Computed values

At the PBEsol level, BeAg2I3Br (Cm) shows a static dielectric constant ε$_0$ of 6.